Simulation summary

* Mn$_2$PbF$_6$ (P$\bar{3}$1m), spins ferromagnetic: optB88-vdW+U+SOC net magnetization 1.11 μ_B/atom
* ordered Co$_3$PdSi$_{0.5}$Ge$_{1.5}$ (P3m1): DFT-LDA net magnetization 0.00 μ_B/atom
* V$_2$ZrSe$_4$Te$_2$ (P3m1): r²SCAN+rVV10 net magnetization 0.25 μ_B/atom
* IrNiPd4 (Amm2), -1.5% biaxial strain in the (001) plane: DFT (PBEsol) net magnetization 0.33 μ_B/atom